Within optB88-vdW//r2SCAN+rVV10, the reaction O-H* + Hf(NMe2)4 → O-Hf(NMe2)3* + HNMe2 (Hf(NMe2)4 = tetrakis(dimethylamido)hafnium) at a full inhibitor layer of butylphosphonic acid (bound by BuPO3H2 → PC4H10O3* + H*; 2.8 per nm²), less one molecule per cell, on (0001) surface of wurtzite CoO bearing 5.7 bridging OH groups per square nanometre, representing cobalt native oxide (1.40 nm² cell) (remark: not checked against measurements; a product has no bond to the surface, and might desorb; this method nearly closes the oxide's gap) is found to have an energy of the adsorbed products relative to the separated reactants of -2.21 eV and a ΔE_rxn (separated reactants → separated products) of -1.50 eV.

Within r2SCAN+rVV10, the reaction MoO2Cl2 → MoO2Cl* + Cl* at a full inhibitor layer of aniline (bound by aniline → C6H6N* + ½ H2; 3.3 per nm²) on bare Ru(10-10) (0.92 nm² cell) (remark: not checked against measurements; r2SCAN+rVV10's magnetism here may be an artefact; the inhibitors move aside, over an unknown barrier) is found to have an energy of the adsorbed products relative to the separated reactants of -0.39 eV.

The reaction Ru(PhEt)(Et-chd) → Ru(PhEt)* + Et-chd (with further changes of bonds; Ru(PhEt)(Et-chd) = (1-ethyl-1,4-cyclohexadiene)(ethylbenzene)ruthenium) on low-cristobalite SiO2(101) carrying 4.9 Si-H moieties per nm² (1.63 nm² cell) was studied in optB88-vdW//r2SCAN+rVV10 (remark: not checked against measurements; other bonds change too), where its ΔE_rxn (separated reactants → separated products) equals 0.95 eV.

The reaction N-H* + Ru(EtCp)2 → N-Ru(EtCp)* + EtCpH (Ru(EtCp)2 = bis(ethylcyclopentadienyl)ruthenium) on (001)-oriented monoclinic HfO2 with an aminated surface of 3.8 NH2 bridges and 3.8 OH bridges per nm² (1.06 nm² cell) was studied in ωB97M-V//r2SCAN+rVV10 (remark: not checked against measurements; the slab has a lower form), where its energy of the adsorbed products relative to the separated reactants equals 0.93 eV, its ΔE_rxn (separated reactants → separated products) equals 1.81 eV and its energy cost of desorbing the volatile by-product equals 0.88 eV.

The reaction Ru(tmm)(CO)3 → Ru(tmm)(CO)2* + CO* (Ru(tmm)(CO)3 = tricarbonyl(trimethylenemethane)ruthenium) at a full inhibitor layer of HCOOH (bound by HCOOH → CHO2* + ½ H2; 6.7 per nm²) on bare Cu(111) (1.48 nm² cell) was studied in optB88-vdW//r2SCAN+rVV10 (remark: not checked against measurements; the inhibitors move aside, over an unknown barrier), where its energy of the adsorbed products relative to the separated reactants equals 0.72 eV.

Within r2SCAN+rVV10, the reaction CH3S* + H2O → MeSH + OH* at a full inhibitor layer of methanethiol (bound by MeSH → CH3S* + ½ H2; 8.1 per nm²) on bare W(110) (1.48 nm² cell) (remark: this method missed its lab check on layers' densities and losses) is found to have a ΔE, separated reactants → separated products, annealed surface of 0.55 eV.

The reaction AlHMe2 → C2H6Al* + H* (by C-H scission, on the surface's metal atoms; AlHMe2 = hydridodimethylaluminium) at a full inhibitor layer of butanethiol (bound by BuSH → C4H9S* + ½ H2; 5.6 per nm²) on clean TiN(100) (1.78 nm² cell) was studied in optB88-vdW//r2SCAN+rVV10 (remark: not checked against measurements; other bonds change too; the inhibitors move aside, over an unknown barrier; the reference layer relaxed to a lower form), where its energy of the adsorbed products relative to the separated reactants equals 1.03 eV.

The reaction Si-H* + Ru(tmm)(CO)3 → Si-Ru(CO)3(tmm·H)* (Ru(tmm)(CO)3 = tricarbonyl(trimethylenemethane)ruthenium) at a full inhibitor layer of butanethiol (bound by BuSH + NH2* → C4H9S* + NH3; 3.4 per nm²) on (2×1)-reconstructed Si(100) with each dimer capped by one NH2 and one H (NH2 groups all on the same side of the row) (1.18 nm² cell) was studied in r2SCAN+rVV10 (remark: not checked against measurements), where its energy of the adsorbed products relative to the separated reactants equals 0.33 eV.

The reaction O-H* + MoCl5 → O-MoCl4* + HCl at a full inhibitor layer of (dimethylamino)trimethylsilane (bound by SiMe3(NMe2) + H* → SiC3H9* + C2H7N; 2.7 per nm²) on amorphous MoO3 with 4.1 OH per nm² (a model of molybdenum's native oxide) (1.46 nm² cell) was studied in HSE06-D3(BJ)//r2SCAN+rVV10 (remark: not checked against measurements; a product has no bond to the surface, and might desorb; a surface atom is drawn up, over an unknown barrier; an electron may have moved between the precursor and the surface; its electronic state is in doubt; may be too low, as electrons probably enter the slab's coarsely sampled conduction band; one patch of a glass that a learned potential made), where its ΔE_rxn (separated reactants → separated products) equals -0.77 eV.

The reaction MoOCl4 → MoCl4* + O* on Si0.5Ge0.5(100)(2×1) at 1 ML H coverage (one H on each dimer atom) (1.22 nm² cell) was studied in HSE06-D3(BJ)//r2SCAN+rVV10 (remark: not checked against measurements; one random arrangement of the alloy; other bonds change too), where its E(adsorbed products) − E(separated reactants), with the surface annealed equals -2.12 eV.